DFT results

- Sc6WSi7 in C2/c, far pair: DFT-r2SCAN minimum distance between the two tungsten atoms 4.954 Å
- Co8Al7W in Fd-3m, far pair: DFT-r2SCAN minimum distance between the two tungsten atoms 4.952 Å